DFT results

## Ba2PtO3 (No. 71), (1 0 1) surface plane, Ba-terminated, with O beneath
DFT (r2SCAN) results
remark: The ionisation energy lies outside the usual range, so it may be wrong
displacement of surface barium atoms away from the middle of the slab: -0.15 Å

## CaPt4Au (No. 216), (1 0 0) surface plane, Au-terminated, with 2 Pt beneath and, on the other side, terminated by 2 Pt, with Ca beneath
DFT (r2SCAN) results
surface energy averaged over both terminations: 1.50 J m-2
mean tensile surface stress τ (in-plane average): 1.5 N/m

## Y4Zr3O12 (No. 2), magnesium atom occupying an yttrium lattice site, site 2i at 0.3 0.13 0.61
r²SCAN with HSE06 band edges results
remark: further charges may be stable
ZPL position for electron capture by a center of charge 0: 4.73 eV
Franck–Condon relaxation energy on electron trapping by the 0 charge state: 1.31 eV
mean phonon energy of the q → q − 1 electron-capture transition with q = 0: 51 meV
Huang–Rhys factor S (lower bound, electron capture, q = 0): 25.7
classical barrier for nonradiative electron capture in the 0 charge state: 2.23 eV
vertical emission energy for radiative electron capture by the 0 state: 3.42 eV

## BaZnP2O7 (No. 2), (1 0 0) surface plane, O-terminated, with O and BaZnO beneath
DFT (r2SCAN) results
theoretical surface bandgap Eg: 4.73 eV

## TlCd(NO2)3 (R3), interstitial H
r²SCAN with HSE06 band edges results
zero-phonon line for hole capture in charge state 0: 1.96 eV
lattice reorganization energy λ (h⁺ capture, initial q = 0): 1.37 eV
avg. phonon energy (h⁺ capture at q = 0): 89 meV
classical activation barrier to radiationless hole capture at a centre of charge 0: 0.06 eV

## CaAl2Si2-type BaMg2As2 (P-3m1)
r²SCAN+rVV10 results
shortest Mg–As distance: 2.70 Å
shortest Ba–As distance: 3.34 Å

## TlGdSe2 (No. 166), gadolinium–thallium anti-site defect pair, charge: 0
r²SCAN+rVV10 results
formation energy of a pair of neighbouring anti-site defects: 1.89 eV

## Hf3GeO8 (No. 215), hydrogen at an interstitial site, in the growth that favours it most
r²SCAN with HSE06 band edges results
formation energy at the VBM for charge state +1: -1.92 eV
formation energy at the VBM for charge state -1: 6.53 eV

## Zr4CoP (P4/mcc), (001) surface, ending in 4 Zr over CoP
DFT (r2SCAN) results
work function φ: 3.71 eV

## La2MgTiO6 (P21/c), Zr on La's site, in the growth that favours it most
r²SCAN with HSE06 band edges results
remark: further charges may be stable
formation energy at the VBM for charge state +1: -2.64 eV
formation energy at the VBM for charge state 0: 1.32 eV
formation energy at the VBM for charge state -1: 6.61 eV

## Y3Pd20P6 (Fm-3m), (100) surface, ending in half a plane of Pd over YPd4P4
DFT (r2SCAN) results
work function φ: 4.21 eV

## L12 ScIr3, (1 1 0) surface plane, terminated by half a plane of Ir, with ScIr beneath
DFT (r2SCAN) results
displacement of surface iridium atoms away from the middle of the slab: -0.21 Å

## Au3ScO6 (No. 2), nitrogen atom occupying an oxygen lattice site, site 2i at 0.32 0.65 0.67
r²SCAN with HSE06 band edges results
zero-phonon line for hole capture in charge state -1: 2.05 eV
lattice reorganization energy λ (h⁺ capture, initial q = -1): 0.74 eV
avg. phonon energy (h⁺ capture at q = -1): 38 meV
lower bound on the Huang–Rhys factor S for hole capture in charge state -1: 19.3
classical activation barrier to radiationless hole capture at a centre of charge -1: 0.57 eV
peak photon energy emitted if hole capture by the -1 charge state is radiative: 1.30 eV

## BaRh2GaGe (No. 107), (1 0 1) surface plane, Ge-terminated, with Rh beneath
DFT (r2SCAN) results
work function φ: 4.27 eV

## chalcopyrite In0.5Al0.5As (No. 122)
r²SCAN+rVV10 with HSE06 band edges results
p-type pinning energy E_pin(p) − E_VBM: -0.37 eV
n-type Fermi-level limit below the conduction band edge: -0.44 eV

## Sc3InS6 (R3), Sc on In's site
r²SCAN with HSE06 band edges results
remark: further charges may be stable
E(2+/0) - E_VBM: 0.10 eV
E_CBM - E(2+/0): 2.31 eV

## Ag2ZnSnTe2S2 (No. 42), (1 1 1) surface plane, terminated by half a plane of Te, with Sn beneath and, on the other side, terminated by half a plane of Te, with Ag beneath
r²SCAN+rVV10 results
surface energy averaged over both terminations: 0.49 J m-2
mean tensile surface stress τ (in-plane average): 0.1 N/m

## TmTaO4 (P2/c), (11-1) surface, ending in O over 2 O
DFT (r2SCAN) results
remark: 4f levels left out
offset of occupied surface levels above the VB edge: 0.29 eV
mean in-plane tensile surface stress: 2.8 N/m

## beta-Ga2O3 (No. 12), germanium atom occupying a gallium lattice site neighboring a gallium monovacancy
hybrid DFT (HSE06) results
remark: the host may rearrange around v_Ga(-2); v_Ga can rearrange into a lower defect
binding energy Eb for EF at midgap (energy cost of separating the pair): 1.73 eV

## K2ReOCl5 (No. 62), (0 1 1) surface plane, KCl-terminated, with Cl and O beneath
r²SCAN+rVV10 results
mean in-plane tensile surface stress: 0.0 N/m

## Nb2Te (No. 129), (0 0 1) surface plane, Te-terminated, with Nb beneath
r²SCAN+rVV10 results
cleavage energy Ecl: 32.0 meV/Å²
mean in-plane tensile surface stress: 0.1 N/m

## sulvanite-type Cu3VTe4 (P-43m), self-trapped electron
r²SCAN+rVV10 results
remark: no self-trapped carrier was found
trapping energy E_trap: 0.00 eV

## Heusler MgNi2In, neutral magnesium monovacancy, Mg-rich
DFT (r2SCAN) results
remark: ends as Ni on Mg's site beside a vacancy of Ni
defect formation energy without geometry optimisation: 2.30 eV
total magnetic moment change ΔM: 0.0 μ_B

## InAlTe3 (No. 9), silicon atom occupying an aluminum lattice site
r²SCAN+rVV10 with HSE06 band edges results
number of unpaired electrons per defect of charge +1: 0.00
number of unpaired electrons per defect of charge 0: 1
number of unpaired electrons per defect of charge -1: 0.00